With r²SCAN+rVV10, we obtain for one Kr atom in hydrogenated a-Si containing 10 atomic percent hydrogen (represented by H12Si108) (static, min.-energy site, 1 cell, d(center–nearest atom) = 2.48 Å in pristine glass, min. contact d(Kr···H) = 2.69 Å) (remark: a learned potential made the glass) a harmonic vibrational frequency of the guest's highest mode with the glass atoms frozen of 90 cm-1, a 2nd largest harmonic wavenumber of the guest species with the host immobilized of 60 cm-1 and a harmonic wavenumber ν̃ of the 3rd highest guest mode in a rigid glass matrix of 40 cm-1. With PBEsol on r²SCAN+rVV10 geometries, we obtain for a free-standing (001) film of 6 cation layers cut from monoclinic (P21/c) ZrO2 (2×1 cell, bare, doped with 2 Gd for Zr and 1 O vacancy per 54 Å² cell, dopants in the second cation layer) (remark: the same calculation in r2SCAN+rVV10 missed its lab check; includes a lasting rearrangement of the host; includes the doped film's leaving its phase with the dopants in the middle) a segregation energy relative to the film center (negative if favorable) of -0.254 eV per Gd. Calculations on a Mn interstitial in ordered AlSb0.125As0.875 [F-43m] (chemically ordered alloy) with HSE06 (remark: a lower state may be missing; this method missed its lab check on levels) yield an emission FWHM at 300 K for hole capture in charge state +1 of 0.25 eV. With r²SCAN on HSE06 geometries, we obtain for the Cl–N complex (Cl_O–N_O) in sapphire (aluminum oxide) (charge +1, spin 1/2, about C1 symmetry, nucleus: O with 4 Al at 1.87 to 1.97 Å, 2.81 Å from the atom with the most spin) a ¹⁷O C_Q of 2.32 MHz and a site spin magnetisation (Voronoi-cell integration) of 0.015 electrons.